r2SCAN+U+rVV10 gives TiTl2LiBr6 (space group No. 12) a hole effective mass mh* at 2° from [001] of 1.8 m_e, an effective mass of holes at 2° to the bc-plane normal of 9.2 m_e and a hole mass along the b-axis of 14 m_e.
r2SCAN gives scheelite-type PrAsO4 a mh (∥ ab) of 5.2 m_e and a c-axis hole effective mass of 6.6 m_e.
r2SCAN+rVV10 gives AlLiCs2Cl6 (space group No. 164) a mh (∥ ab) of 2.5 m_e and a c-axis hole effective mass of 3.0 m_e.
r2SCAN+rVV10 predicts that ThCs2Br4Cl2 (space group No. 12) has a hole mass along the b-axis of 1.1 m_e and a c-axis hole effective mass of 1.2 m_e.
r2SCAN gives InK3O3 (space group No. 2) a hole mass mh at 14 degrees from [1−11] of 14 m_e, a hole mass mh at 14 degrees from [111] of 37 m_e and a hole mass mh at 19 degrees from [11−1] of 42 m_e.
r2SCAN predicts that UCoRbN3 (space group No. 11) has a hole mass along the b-axis of 1.7 m_e, a hole mass mh at 8 degrees from [101] of 2.8 m_e and a hole mass mh at 10 degrees from [10−1] of 9.6 m_e.
r2SCAN predicts that PbAl2Se4O12 (space group No. 1) has a mh* (19° from b) of 1.8 m_e, a hole mass 21° off the a-axis of 4.8 m_e and a hole mass mh at 19 degrees from [111] of 7.3 m_e.
r2SCAN gives CuWO4 (space group P-1) a hole effective mass mh* at 3° from [001] of 3.7 m_e, a hole mass mh at 20 degrees from [1−10] of 12 m_e and a hole mass mh at 13 degrees from [110] of 19 m_e.
r2SCAN gives rhombohedral NdOF a mh (∥ ab) of 1.8 m_e.
r2SCAN gives NbTiLaO6 (space group No. 5) a hole effective mass mh* at 7° from [001] of 2.9 m_e, an effective mass of holes at 7° to the bc-plane normal of 5.4 m_e and a hole mass along the b-axis of 6.5 m_e.
r2SCAN+rVV10 gives Cs2Ca3Br8 (space group C2/m) a hole mass along the b-axis of 3.5 m_e, a c-axis hole effective mass of 9.2 m_e and a mh* normal to the bc plane of 38 m_e.
r2SCAN gives Ca3SiH2 (space group Cmcm) a hole effective mass along the a axis of 0.28 m_e, a hole mass along the b-axis of 2.3 m_e and a c-axis hole effective mass of 2.9 m_e.
r2SCAN gives PtZnLa2O6 (space group No. 12) a hole mass along the b-axis of 1.4 m_e, a hole mass 12° off the a-axis of 2.3 m_e and an effective mass of holes at 12° to the ab-plane normal of 2.5 m_e.
r2SCAN+U predicts that RuFeLi4O6 (space group No. 5) has a hole mass mh at 13 degrees from [10−1] of 3.6 m_e, a hole mass mh at 13 degrees from [101] of 5.2 m_e and a hole mass along the b-axis of 24 m_e.
r2SCAN+rVV10 gives YTlGeCl6 (space group No. 149) a mh (∥ ab) of 1.9 m_e and a c-axis hole effective mass of 2.2 m_e.
r2SCAN gives TiLa2Na3S6 (space group No. 12) a hole mass along the b-axis of 7.0 m_e and a hole mass mh at 12 degrees from [101] of 23 m_e.